{"formula": "an O vacancy near the interface of amorphous Y2O3 on amorphous SiO2", "case": "3.0 Å into the amorphous SiO2 from interface 1, at a site bonded to 2 Si", "xc": "HISS", "remark": "one site in one model; a metastable level in HSE06; the same calculation in HSE06 missed its lab check", "trap energy E_T − E_V for the +1/0 transition, with respect to the a-Y2O3 valence band [eV]": 1.00}